Mg2HfTi2CN4 (space group R-3m, No. 166) | r2SCAN | density: 6.21 g/cm³ | energy above competing phases: 51 meV/atom | cohesive energy: 6.04 eV/atom | states at Fermi level: 0.05 per eV per atom
MoB2O6 (space group P-1, No. 2) | r2SCAN | energy above competing phases: 37 meV/atom
ZnTi4N3 (space group P63/mmc, No. 194) | r2SCAN | magnetic moment: 0.00 μB per atom
TmPtAs (space group P-6m2, No. 187) | revTPSS | volume: 19.1 Å³ per atom
Y3Ni13Ru2(110) surface (space group Cmmm, No. 65) | r2SCAN | work function: 4.01 eV
CaTa2O4 (space group Pbcm, No. 57) | HSE06 | magnetic moment: 0.00 μB per atom
SiTe2 (silicon ditelluride) (space group R3, No. 146) | r2SCAN+rVV10 | shear modulus: 9 GPa | Young's modulus: 23 GPa
TaRu2 (space group Pnma, No. 62) | r2SCAN | magnetic moment: 0.00 μB per atom
Ni3Pt5P3 (space group I41md, No. 109) | r2SCAN | magnetic moment: 0.00 μB per atom
ordered BeTe0.5Se0.5 (space group I-42d, No. 122) | HSE06 | theoretical least direct gap: 2.95 eV
Ba2O(O2) (space group Pbcn, No. 60), (111) slab | r2SCAN | surface energy: 0.52 J/m²
AlIrF6 (space group P21/c, No. 14) | r2SCAN | volume: 11.2 Å³ per atom
Pr2Ti3O9 (space group Imma, No. 74) | HSE06 (remark: 4f levels left out) | theoretical least direct gap: 3.81 eV
Rb2MgHfS4 (space group P2/c, No. 13) | r2SCAN+rVV10 | volume: 23.8 Å³ per atom
La2WN3 (space group Immm, No. 71) | r2SCAN | density: 8.71 g/cm³ | energy above competing phases: 57 meV/atom | states at Fermi level: 0.38 per eV per atom
GaHf6N3 (space group P21/m, No. 11), neutral vacant nitrogen site (Va_{N}) | r2SCAN | change of the net moment by a vacancy: 0.00 μB
CsTh2Ni6Si6 (space group I4/mmm, No. 139), interstitial helium atom (He_{i}) | r2SCAN (remark: in a cell of 30 atoms) | binding energy of one added He atom: -0.60 eV | volume that one added He atom takes up: 8.9 Å³
Ba4Pt4CdZn2In (space group P222, No. 16) | PBEsol | magnetic moment: 0.00 μB per atom
Tb2NBr3 (space group C2/m, No. 12) | HSE06 (remark: 4f levels left out) | theoretical band gap: 2.71 eV
Zr3C (space group P-3m1, No. 164) | r2SCAN+rVV10 | density: 6.28 g/cm³ | cohesive energy: 6.90 eV/atom | states at Fermi level: 0.728 per eV per atom
Nb3Ge (niobium-germanium) (space group P42/n, No. 86), neutral vacant niobium site (Va_{Nb}) | r2SCAN | change of the net moment by a vacancy: 0.00 μB
Ni7Si (space group Fm-3m) | PBEsol | formation energy: -0.24 eV per atom
CaLu2HfSe6 (space group C2, No. 5) | r2SCAN | theoretical band gap: 1.40 eV
Ni15MnO16 (space group Immm, No. 71) | r2SCAN+U | bulk modulus: 209 GPa